First-principles data

vdW-DF-C09 run on half-Heusler LiZnP, at the lattice parameters of LiZnAs finished: lowest optical phonon frequency at Γ (imaginary shown as negative) = 214.7 cm⁻¹
CHGNet 0.3.0+D3(BJ) (machine-learned potential) run on ScHO2 [Cmc21, No. 36], under 2 GPa finished: lowest optical phonon frequency at Γ (imaginary shown as negative) = 145.4 cm⁻¹
DFT-r2SCAN run on B1 AlN, (111) in-plane biaxial strain of +0.8% finished: lowest optical phonon frequency at Γ (imaginary shown as negative) = 454.6 cm⁻¹
Stillinger-Weber (force field) run on MoSeTe, 2D form, in-plane strain: +2.4%, biaxial finished: lowest optical phonon frequency at Γ (imaginary shown as negative) = 136.4 cm⁻¹
DFT-PBEsol run on InBr, 2D form finished: lowest optical phonon frequency at Γ (imaginary shown as negative) = 30.55 cm⁻¹
MACE-MPA-0 (machine-learned potential) run on double perovskite Ba2MgWO6 [Fm-3m], -4.5% uniaxial strain along [001] finished: lowest optical phonon frequency at Γ (imaginary shown as negative) = 96.85 cm⁻¹
PET-OMAD-S (machine-learned potential) run on SiGe5 [I-4m2] finished: lowest optical phonon frequency at Γ (imaginary shown as negative) = 74.73 cm⁻¹
PET-OMat-S (machine-learned potential) run on ScTaO4 [Cmc21, No. 36] finished: lowest optical phonon frequency at Γ (imaginary shown as negative) = 48.47 cm⁻¹
DFT-PBEsol run on GeZrO4 [Cmmm, No. 65], uniaxially strained by +1% along [010] finished: lowest optical phonon frequency at Γ (imaginary shown as negative) = 128.2 cm⁻¹, mean high-frequency relative permittivity = 4.945, orientationally averaged refractive index in the long-wavelength limit = 2.224
DFT-PBEsol run on ZnGaAlSe4 [I-4, No. 82], under 0.5 GPa finished: lowest optical phonon frequency at Γ (imaginary shown as negative) = 78.61 cm⁻¹, mean high-frequency relative permittivity = 7.305, orientationally averaged refractive index in the long-wavelength limit = 2.703, extraordinary minus ordinary refractive index = 0.022
DFT-PBEsol run on FeHI [P63/mmc, No. 194] (remark: not the ground state) finished: lowest optical phonon frequency at Γ (imaginary shown as negative) = -230.3 cm⁻¹
DFT (LDA) run on ordered Al0.75In0.25N [Pm-3m, No. 221], under 9 GPa finished: lowest optical phonon frequency at Γ (imaginary shown as negative) = 194.9 cm⁻¹, mean high-frequency relative permittivity = 5.772
DFT-r2SCAN run on ordered AlSb0.25As0.75 [P-43m, No. 215] finished: lowest optical phonon frequency at Γ (imaginary shown as negative) = 91.06 cm⁻¹
PET-OMat-S (machine-learned potential) run on wurtzite Si0.5Ge0.5 [P63mc, No. 186], (0001) in-plane biaxial strain of -2.4% finished: lowest optical phonon frequency at Γ (imaginary shown as negative) = 70.81 cm⁻¹
MACE-MPA-0 (machine-learned potential) run on Cu3Sb2P4 [P-43m, No. 215] finished: lowest optical phonon frequency at Γ (imaginary shown as negative) = 43.84 cm⁻¹
MACE-MPA-0+D3(BJ) (machine-learned potential) run on Cu3NbTe2S2 [Cmm2, No. 35] finished: lowest optical phonon frequency at Γ (imaginary shown as negative) = 62.74 cm⁻¹
vdW-DF-C09 run on D022 TaAl3 [I4/mmm, No. 139], uniaxially strained by -1% along [001] finished: lowest optical phonon frequency at Γ (imaginary shown as negative) = 164.0 cm⁻¹
PET-OMAD-S (machine-learned potential) run on AsCuS2 [P3m1, No. 156] finished: lowest optical phonon frequency at Γ (imaginary shown as negative) = 23.93 cm⁻¹
DFT-PBEsol run on Au3Pb [Pmmn, No. 59] finished: lowest optical phonon frequency at Γ (imaginary shown as negative) = 21.66 cm⁻¹
PET-OMAD-S (machine-learned potential) run on InGaSTe2, sheet finished: lowest optical phonon frequency at Γ (imaginary shown as negative) = 25.47 cm⁻¹
DFT-PBE run on Al2InN3 [Immm, No. 71] finished: lowest optical phonon frequency at Γ (imaginary shown as negative) = -99.86 cm⁻¹
PET-MAD-S 1.6 (machine-learned potential) run on ordered AlSb0.75As0.25 [P-43m, No. 215] finished: lowest optical phonon frequency at Γ (imaginary shown as negative) = 64.47 cm⁻¹
PW91 run on Bi2Te3, 2D form finished: lowest optical phonon frequency at Γ (imaginary shown as negative) = 36.75 cm⁻¹
Stillinger-Weber (force field) run on wurtzite GaN finished: lowest optical phonon frequency at Γ (imaginary shown as negative) = 172.1 cm⁻¹